Simulation summary

DFT (PBEsol) run on Ba2TeH2 in I4/mmm, (100) surface, 13.0 Å film finished: E_vac − E_VBM = 2.3 eV
HSE06 hybrid DFT run on MgCdZnTe3 in Imm2, (010) surface, 8.9 Å film finished: E_vac − E_VBM = 6.0 eV
DFT (PBEsol) run on trigonal SrZnO2 (strontium zinc oxide) in P3121, (10-10) surface, slab thickness = 11.4 Å finished: E_vac − E_VBM = 4.4 eV
MS-B86bl run on In3AlSb4 in P3m1, (11-20) surface, 9.1 Å film finished: E_vac − E_VBM = 4.8 eV
DFT (PBEsol) run on tetragonal BaSe2S(100) surface in P-421m, slab thickness = 7.1 Å finished: E_vac − E_VBM = 5.2 eV
HISS run on monoclinic zirconia(110) surface in P21/c, slab thickness = 3.6 Å finished: E_vac − E_VBM = 8.1 eV
DFT-LDA run on orthorhombic ZrSnS3Se in Pmn21, free-standing 2D crystal, 3 layers thick (remark: doubtful) finished: E_vac − E_VBM = 6.4 eV
TASK run on cubic MgAgP(110) surface in F-43m, slab thickness = 6.4 Å finished: E_vac − E_VBM = 4.0 eV
HSE06 hybrid DFT run on La2O3 in R-3c, (0001) surface, 10.3 Å film finished: E_vac − E_VBM = 3.6 eV
r2SCAN meta-GGA run on monoclinic Bi2Te2Se(001) surface in P21/m, slab thickness = 11.9 Å finished: E_vac − E_VBM = 4.3 eV
r2SCAN meta-GGA run on NbO2I, free-standing 2D crystal finished: E_vac − E_VBM = 5.9 eV
HSE12s+SOC run on TiGeO4, slab cut parallel to the (100) plane, ca. 9 Å thick, in the ordered crystal's own setting finished: E_vac − E_VBM = 8.3 eV
HSE06 hybrid DFT run on CdPbO3 in R-3, (0001) surface, 10.0 Å film finished: E_vac − E_VBM = 7.0 eV
WC run on Cs3RbNa2As2 in P3m1, (11-20) surface, 13.5 Å film finished: E_vac − E_VBM = 1.6 eV
HSE06 hybrid DFT run on tetragonal PdTl2Br2Cl4(100) surface in I4/mmm, slab thickness = 10.4 Å finished: E_vac − E_VBM = 7.7 eV
HSEsol run on trigonal SrMg2F6(11-20) surface in P-31m, slab thickness = 10.5 Å finished: E_vac − E_VBM = 10.0 eV
DFT (PBEsol) run on orthorhombic RbSb(001) surface in P212121, slab thickness = 12.7 Å finished: E_vac − E_VBM = 2.3 eV
N12 run on orthorhombic Bi3SbS6(110) surface in Cmc21, slab thickness = 8.5 Å finished: E_vac − E_VBM = 5.1 eV
r2SCAN meta-GGA run on tetragonal B2NP(100) surface in P-4m2, slab thickness = 10.1 Å finished: E_vac − E_VBM = 5.0 eV
HISS run on orthorhombic KGaH2(001) surface in Cmcm, slab thickness = 18.0 Å finished: E_vac − E_VBM = 2.8 eV
rVV10 run on rhombohedral MnC2O6 in R-3, free-standing 2D crystal, 1-layer finished: E_vac − E_VBM = 7.8 eV
DFT (PBEsol) run on monoclinic Cs2SrPb2Se4(010) surface in C2/m, slab thickness = 8.6 Å finished: E_vac − E_VBM = 4.2 eV
r2SCAN+rVV10 run on BeZn3Se4 in R3m, (11-20) surface, 3.9 Å film finished: E_vac − E_VBM = 6.2 eV
TASK run on monoclinic SnPO3F (tin(II) monofluorophosphate) in P21/c, free-standing 2D crystal, 1-layer finished: E_vac − E_VBM = 7.0 eV
DFT-LDA run on orthorhombic NaCdAs(001) surface in Pnma, slab thickness = 8.0 Å finished: E_vac − E_VBM = 3.2 eV
r2SCAN meta-GGA run on monoclinic HfSeTe in Cm, free-standing 2D crystal, 2 layers thick finished: E_vac − E_VBM = 4.9 eV
r2SCAN meta-GGA run on orthorhombic HgZn2O3(010) surface in Fdd2, slab thickness = 10.2 Å finished: E_vac − E_VBM = 5.8 eV
DFT (PBEsol) run on cubic CsKSiH6(110) surface in F-43m, slab thickness = 5.7 Å finished: E_vac − E_VBM = 4.2 eV
r2SCAN meta-GGA run on rhombohedral Mg2STe(11-20) surface in R3m, slab thickness = 12.8 Å finished: E_vac − E_VBM = 5.8 eV
DFT (PBEsol) run on LaBiO2Se in P21/m, (010) surface, 8.1 Å film finished: E_vac − E_VBM = 4.3 eV
HISS run on YAgS2, slab cut parallel to the (001) plane, thickness ≈ 12 Å, indices referred to the ordered cell, Se substituted for the outermost S finished: E_vac − E_VBM = 6.5 eV
r2SCAN+D3(BJ) run on hexagonal CdBr2 (cadmium bromide) in P63mc, free-standing 2D crystal, 2 layers thick finished: E_vac − E_VBM = 7.6 eV